First-principles data

r2SCAN+rVV10 gives K2SnBr6 (potassium tin bromide) (space group No. 128) a net moment of 0.00 μB/atom. r2SCAN predicts that Sr3Fe2RhO9 (strontium iron rhodium oxide) (space group No. 123) has a net moment of 0.63 μB/atom. r2SCAN predicts that CuZnGaSe3 (copper zinc gallium selenide) (space group No. 9) has a volume of 22.1 Å³/atom. PBE gives K2CdO2 (space group Pbcn) a net moment of 0.00 μB/atom. r2SCAN gives La2Fe2Co12Pt3 intermetallic (space group No. 160) a density of 10.48 g/cm³, an energy above competing phases of 148 meV/atom, a cohesive energy of 5.00 eV/atom and a states at Fermi level of 0.78 per eV per atom. r2SCAN+U+rVV10 predicts that RbFeCl4 (space group P21) has an energy of formation of -1.50 eV/atom. r2SCAN gives Al(CO3)F (space group No. 190) a density of 2.38 g/cm³, an energy above competing phases of 24 meV/atom and a cohesive energy of 5.87 eV/atom. r2SCAN+D4 gives GeH4 (space group No. 19) a net moment of 0.00 μB/atom. Measurements on CuSO4 (Pnma) find a cohesive energy of 2385.2 kJ/mol (298.15 K, atomisation enthalpy at 298 K). Measurements on CuSO4 (chalcocyanite, Pnma) find a density of 3.902 g/cm³ (synthetic, from X-ray cell). r2SCAN predicts that CuSO4 (space group No. 15) has a density of 3.45 g/cm³, an energy above competing phases of 6 meV/atom and a cohesive energy of 4.25 eV/atom. r2SCAN gives GdAg4Zn intermetallic (space group No. 216) a volume of 19.5 Å³/atom. r2SCAN+rVV10 predicts that Zn2GaHf2N5 (space group R3m) has a net moment of 0.00 μB/atom. r2SCAN+rVV10 gives LiFeP2S6 (space group C2) a density of 2.65 g/cm³, an energy above competing phases of 0 meV/atom and a cohesive energy of 3.78 eV/atom.